First-principles data

| Formula | Case | Functional | Remark | Result |
|---|---|---|---|---|
| polar Pca2₁ ZrO2 containing Co on 3.12% of cation sites together with compensating O-site vacancies on 1.56% of O sites | σ = 0, Zr31CoO63 SQS (one configuration), monodomain, direction 1 = longest axis, direction 3 = +P defined from the fluorite structure | r2SCAN meta-GGA | not checked against measurements | piezoelectric constant e33 -1.35 C/m²; piezoelectric constant e31 -1.81 C/m²; piezoelectric constant e32 -1.89 C/m²; piezoelectric constant e15 -0.29 C/m²; piezoelectric constant e24 0.69 C/m² |
| polar Pca2₁ Hf0.5Zr0.5O2 containing Ca on 3.12% of cation sites together with compensating O-site vacancies on 1.56% of O sites | biaxially strained (+1%) (111) film, one Zr16Hf15CaO63 special quasi-random supercell, monodomain state, direction 1 the long axis and direction 3 the polar axis, with P measured from fluorite | DFT-LDA | not checked against measurements | piezoelectric constant e33 -1.31 C/m²; piezoelectric constant e31 -0.97 C/m²; piezoelectric constant e32 -1.47 C/m²; piezoelectric constant e15 -0.14 C/m²; piezoelectric constant e24 0.75 C/m² |
| Mg/W co-substituted wurtzite GaN with cation-site fractions of 6.25% Mg and 2.08% W | fully relaxed, single Ga44Mg3WN48 SQS, single domain | r2SCAN+rVV10 | not checked against measurements | piezoelectric constant e33 0.86 C/m²; piezoelectric constant e31 -0.45 C/m²; piezoelectric constant e15 -0.29 C/m²; piezoelectric constant e31,f of a clamped film -0.68 C/m² |
| wurtzite Zn0.67Mg0.33O doped with Al (8.33% of cation sites), charge-compensated by cation vacancies (4.17% of cation sites) | fully relaxed, single Zn26Mg16Al4O48 SQS, single domain | DFT-LDA | not checked against measurements | piezoelectric constant e33 1.78 C/m²; piezoelectric constant e31 -0.64 C/m²; piezoelectric constant e15 -0.47 C/m²; piezoelectric constant e31,f of a clamped film -1.84 C/m² |
| Be/Zr co-substituted wurtzite GaN with cation-site fractions of 16.7% Be and 16.7% Zr | fully relaxed, single Ga32Be8Zr8N48 SQS, single domain | DFT-LDA | not checked against measurements | piezoelectric constant e33 2.23 C/m²; piezoelectric constant e31 -0.68 C/m²; piezoelectric constant e15 -0.25 C/m²; piezoelectric constant e31,f of a clamped film -1.68 C/m² |
| Sc-doped wurtzite AlN with Sc on 41.7% of cation sites | (0001) thin film under -3% biaxial strain, one quasirandom Al28Sc20N48 supercell, monodomain state | DFT (PBEsol) | not checked against measurements | piezoelectric constant e33 1.77 C/m²; piezoelectric constant e31 -0.78 C/m²; piezoelectric constant e15 -0.42 C/m²; piezoelectric constant e31,f of a clamped film -1.84 C/m² |
| polar Pca2₁ Hf0.5Zr0.5O2 containing Sr on 6.25% of cation sites together with compensating O-site vacancies on 3.12% of O sites | biaxially strained (0%) (111) film, one Hf15Zr15Sr2O62 special quasi-random supercell, monodomain state, direction 1 the long axis and direction 3 the polar axis, with P measured from fluorite | r2SCAN+rVV10 | not checked against measurements | piezoelectric constant e33 -1.46 C/m²; piezoelectric constant e31 -1.20 C/m²; piezoelectric constant e32 -1.84 C/m²; piezoelectric constant e15 -0.27 C/m²; piezoelectric constant e24 0.54 C/m² |
| wurtzite GaN with Zn on 16.7% of the cation sites and Zr on 16.7% of the cation sites | (0001) film at -2% biaxial strain, one quasi-random Ga32Zn8Zr8N48 cell, single domain | r2SCAN+rVV10 | not checked against measurements | piezoelectric constant e33 1.22 C/m²; piezoelectric constant e31 -0.67 C/m²; piezoelectric constant e15 -0.42 C/m²; piezoelectric constant e31,f of a clamped film -1.15 C/m² |
| wurtzite Al0.67Sc0.33N with Ga on 8.33% of the cation sites | (0001) film at -1% biaxial strain, one quasi-random Al28Sc16Ga4N48 cell, single domain | r2SCAN+rVV10 | not checked against measurements | piezoelectric constant e33 2.09 C/m²; piezoelectric constant e31 -0.75 C/m²; piezoelectric constant e15 -0.32 C/m²; piezoelectric constant e31,f of a clamped film -1.94 C/m² |
| polar orthorhombic HfO2 (space group Pca2_1) with 3.12% of the cations replaced by Al and 3.12% by V | σ = 0, Hf30AlVO64 SQS (one configuration), monodomain, direction 1 = longest axis, direction 3 = +P defined from the fluorite structure | r2SCAN meta-GGA | not checked against measurements | piezoelectric constant e33 -1.59 C/m²; piezoelectric constant e31 -2.92 C/m²; piezoelectric constant e32 -1.69 C/m²; piezoelectric constant e15 -0.62 C/m²; piezoelectric constant e24 0.77 C/m² |
| wurtzite AlN with substitutional Ca (2.08% of cations) and substitutional O (2.08% of anions) | fully relaxed, single Al47CaN47O SQS, single domain | r2SCAN+rVV10 | not checked against measurements | piezoelectric constant e33 1.55 C/m²; piezoelectric constant e31 -0.61 C/m²; piezoelectric constant e15 -0.33 C/m²; piezoelectric constant e31,f of a clamped film -1.07 C/m² |
| ferroelectric ZrO2 (space group Pca2_1) doped with yttrium at 12.5% of the cation sites in clusters of neighboring atoms and compensated by vacancies at 3.12% of the oxygen sites | unstressed Zr28Y4O62 supercell, single-domain, long axis labelled 1, positive 3 along the polarization relative to the fluorite parent phase | DFT-LDA | not checked against measurements; the polar phase is strongly distorted | piezoelectric constant e33 -0.22 C/m²; piezoelectric constant e31 0.51 C/m²; piezoelectric constant e32 -0.67 C/m²; piezoelectric constant e15 0.28 C/m²; piezoelectric constant e24 0.95 C/m² |